* monoclinic Ca2TeSeO6 (Pm): PBEsol mean electron mass 1.67 electron masses